DFT results

When trigonal Ti8In4CN3 (P-3m1, no. 164) is calculated with r²SCAN, the formation energy is -1.11 eV per atom.
We ran r²SCAN on RbKUO4 (I4mm) and found that its principal EFG component V_zz at the Rb site is -2.81 ×10²¹ V/m², its EFG asymmetry parameter η at the Rb site is 0.00, its magnitude of e²qQ/h at the Rb site is 9.07 MHz, its Rb NQR frequency ν_NQR (highest line) is 4.53 MHz, its principal EFG component V_zz at the K site is -0.76 ×10²¹ V/m² and its EFG asymmetry parameter η at the K site is 0.00.
When RbPbZnBr5 (C2/c) is calculated with r²SCAN+rVV10, the Zn–Br nearest-neighbor distance is 2.40 Å, the Pb–Br nearest-neighbor distance is 2.90 Å and the Rb–Br nearest-neighbor distance is 3.29 Å.
We ran r²SCAN on tetragonal NbRuPt2 (P4/mmm, no. 123) (remark: metallic, and in good metals electrons carry most of the heat) and found that its electronic thermal conductivity from the Wiedemann–Franz law at room temperature is 39 W/mK, its B/G is 1.92, its speed of longitudinal sound waves is 5.50 km s⁻¹, its shear wave velocity is 3.05 km s⁻¹, its Debye velocity is 3.40 km s⁻¹, its Debye characteristic temperature is 409 K and its minimum lattice thermal conductivity is 1.1 W/mK.
When rhombohedral SrPt6Al12 (R-3m, no. 166) is calculated with r²SCAN, the number of electrons in occupied 5d states per Pt atom is 9.0, the centre of gravity of the occupied Pt 5d states with respect to the Fermi energy is -4.72 eV, the number of electrons in occupied 3p states per Al atom is 2.2 and the centre of gravity of the occupied Al 3p states with respect to the Fermi energy is -4.22 eV.
We ran r²SCAN on monoclinic Na2Mn2S3 (C2/c, no. 15) and found that its 11 component of the elastic stiffness tensor in Voigt notation is 56.2 GPa, its 12 component of the elastic stiffness tensor in Voigt notation is 29.4 GPa, its 13 component of the elastic stiffness tensor in Voigt notation is 21.4 GPa, its 22 component of the elastic stiffness tensor in Voigt notation is 84.1 GPa, its 23 component of the elastic stiffness tensor in Voigt notation is 33.5 GPa and its 33 component of the elastic stiffness tensor in Voigt notation is 56.7 GPa.
We ran r²SCAN on Mg5AgAl (C2/c) and found that its plasma frequency ω_p is 4.94 eV, its rms electron group velocity at E_F is 7.32 ×10⁵ m/s, its ρ·λ is 16.2 ×10⁻¹⁶ Ω m², its lowest free-carrier plasma energy is 4.71 eV, its largest principal value of ω_p is 5.07 eV and its figure of merit ρλ along the optimal transport axis is 15.4 ×10⁻¹⁶ Ω m².
When cubic ordered Mg0.75Zn0.25Te (P-43m, no. 215) is calculated with r²SCAN+rVV10, the B/G is 2.75, the speed of longitudinal sound waves is 3.83 km s⁻¹, the shear wave velocity is 1.89 km s⁻¹, the Debye velocity is 2.13 km s⁻¹, the Debye characteristic temperature is 199 K and the minimum lattice thermal conductivity is 0.42 W/mK.
We ran r²SCAN+rVV10 on monoclinic Cs4InBr7 (C2, no. 5) and found that its average Bader charge of Cs is 0.84 e, its average Bader charge of In is 1.48 e and its average Bader charge of Br is -0.69 e.
We ran r²SCAN+rVV10 on InAl2Cl8 (C2/m) and found that its a-axis electron effective mass is 8.4 m_e and its electron effective mass m_e* along the b direction is 39 m_e.
When C17H14N4S (P21) is calculated with HSE06, the theoretical VBM–CBM gap is 2.82 eV.
We ran r²SCAN shifted to the HSE06 gap on tetragonal KGdTa2O7 (P4/mmm, no. 123) and found that its n_o(589 nm) is 1.97 and its RI at 589 nm (along c) is 2.01.
When monoclinic Sc4N2Se3 (C2/m, no. 12) is calculated with r²SCAN, the hole effective mass m_h* at 5° from the (001) normal is 0.40 m_e, the hole eff. mass (b direction) is 1.3 m_e and the hole eff. mass (5° from a) is 4.5 m_e.
We ran r²SCAN on tetragonal MgNb2Ni9 (P4/mmm, no. 123) and found that its avg. Im ε_inter for λ from 800 to 2500 nm is 43.
When Tl2UPuBr8 (P2/m) is calculated with r²SCAN+U, the hole eff. mass (b direction) is 17 m_e and the hole effective mass m_h* at 5° to the [10−1] axis is 20 m_e.
When Mg3Pd7Si4 (C2/m) is calculated with r²SCAN, the reflectance at 450 nm is 51 %, the reflectance at 550 nm is 58 %, the reflectance at 633 nm is 60 % and the reflectance at 650 nm is 61 %.